When LuAuO2 in R-3m is calculated with DFT-r2SCAN, the lattice thermal conductivity along the most conductive direction at 300 K (BTE, r2SCAN) is 8.31 W/(m K). When kesterite Cu2ZnGeS4 is calculated with DFT-r2SCAN, the lattice thermal conductivity along the most conductive direction at 300 K (BTE, r2SCAN) is 8.29 W/(m K). When stannite-type Cu2CdSiTe4 is calculated with DFT-r2SCAN, the lattice thermal conductivity along the most conductive direction at 300 K (BTE, r2SCAN) is 5.32 W/(m K) and the κL(isotopically pure)/κL(natural) − 1 (r2SCAN, 300 K) is 1.7 %. When In7AlP8 in F-43m is calculated with r2SCAN+rVV10, the lattice thermal conductivity along the most conductive direction at 300 K (BTE, r2SCAN) is 35.25 W/(m K). We ran DFT-r2SCAN on Zn2SiS4 in I-4 (temperature: 300) and found that its lattice thermal conductivity along the most conductive direction at 300 K (BTE, r2SCAN) is 11.24 W/(m K), its directionally averaged lattice thermal conductivity κl at 300 K for a monoisotopic composition (Peierls–Boltzmann equation, r2SCAN) is 11.34 W/(m K), its four-phonon (4ph) share of scattering among the phonons responsible for heat transport at 300 K from the Peierls–Boltzmann equation in r2SCAN is 6.4 %, its phonon mean free path at 50% cumulative lattice thermal conductivity at 300 K (BTE, r2SCAN) is 202.3 nm, its κph,a (300 K, r2SCAN BTE) is 11.24 W/(m K) and its r2SCAN lattice thermal conductivity κL in the b direction at 300 K from the phonon Boltzmann equation is 11.24 W/(m K). When BaGa2SiS6 in P1 is calculated with DFT-r2SCAN, the lattice thermal conductivity along the most conductive direction at 300 K (BTE, r2SCAN) is 1.18 W/(m K). When chalcopyrite CdSiAs2 is calculated with DFT-r2SCAN, the lattice thermal conductivity along the most conductive direction at 300 K (BTE, r2SCAN) is 7.99 W/(m K). We ran r2SCAN+rVV10 on Zn2Sn2As3P in C2 and found that its lattice thermal conductivity along the most conductive direction at 300 K (BTE, r2SCAN) is 19.40 W/(m K). When beta-LiGaO2 is calculated with DFT-r2SCAN, the lattice thermal conductivity along the most conductive direction at 300 K (BTE, r2SCAN) is 23.31 W/(m K) and the κL(isotopically pure)/κL(natural) − 1 (r2SCAN, 300 K) is 2.04 %. We ran r2SCAN+rVV10 on 1T-HfS2 in P-3m1 and found that its lattice thermal conductivity along the most conductive direction at 300 K (BTE, r2SCAN) is 18.95 W/(m K). When ordered ZnSe0.25S0.75 in Pmn21 is calculated with r2SCAN+rVV10, the lattice thermal conductivity along the most conductive direction at 300 K (BTE, r2SCAN) is 20.58 W/(m K). When PbAu3O6 in R-3 (temperature: 300) is calculated with DFT-r2SCAN, the lattice thermal conductivity along the most conductive direction at 300 K (BTE, r2SCAN) is 3.07 W/(m K), the directionally averaged lattice thermal conductivity κl at 300 K for a monoisotopic composition (Peierls–Boltzmann equation, r2SCAN) is 2.31 W/(m K), the four-phonon (4ph) share of scattering among the phonons responsible for heat transport at 300 K from the Peierls–Boltzmann equation in r2SCAN is 10.0 %, the phonon mean free path at 50% cumulative lattice thermal conductivity at 300 K (BTE, r2SCAN) is 13.4 nm, the κph,a (300 K, r2SCAN BTE) is 1.93 W/(m K) and the r2SCAN lattice thermal conductivity κL in the b direction at 300 K from the phonon Boltzmann equation is 1.93 W/(m K). When CaAl9HfO15(BO3) in P63/m is calculated with DFT-r2SCAN, the lattice thermal conductivity along the most conductive direction at 300 K (BTE, r2SCAN) is 7.89 W/(m K). When calcite-type InBO3 in R-3c is calculated with DFT-r2SCAN, the lattice thermal conductivity along the most conductive direction at 300 K (BTE, r2SCAN) is 16.68 W/(m K). When sphalerite ZnTe is calculated with DFT-r2SCAN, the lattice thermal conductivity along the most conductive direction at 300 K (BTE, r2SCAN) is 19.22 W/(m K). We ran r2SCAN+rVV10 on CuSbS3 in R-3 and found that its lattice thermal conductivity along the most conductive direction at 300 K (BTE, r2SCAN) is 17.60 W/(m K).